First-principles data

A neutral Cd-on-Sn antisite (site 2 of 2) in MgCd3Sn2O6 (Pm) (24 atoms per supercell) was studied in r²SCAN0+SOC, where its calculated widest band gap in the vicinity of the Fermi level equals 2.136 eV and its calculated highest occupied to lowest unoccupied eigenvalue gap equals 2.136 eV.